{"formula": "LaIrSi3", "sg": "I4mm", "xc": "r2SCAN", "Si-p PDOS at EF [per eV per atom of any kind]": 0.134}
{"formula": "IrSi3", "sg": "P6_3mc", "xc": "r2SCAN", "Si-p PDOS at EF [per eV per atom of any kind]": 0.162}